| Compound | Space group | experiment | Method | Result |
|---|---|---|---|---|
| Cd4Te3S | P-43m | - | PBEsol | mass density 5.669 g/cm^3; mean distance to the closest neighbouring atom 2.659 angstrom; lattice parameter along the a axis 6.327 angstrom; mean bond length at the Te site for 4-fold coordination 2.798 angstrom; mean bond length at the S site for 4-fold coordination 2.576 angstrom |
| CaCu5 | P6/mmm | a = 5.09 Å (hP6) | PBEsol | mass density 6.806 g/cm^3; mean distance to the closest neighbouring atom 2.539 angstrom; lattice parameter along the a axis 5.029 angstrom; unit cell dimension c 3.986 angstrom; Ca-site bond length averaged over the 18 nearest neighbours 3.107 angstrom |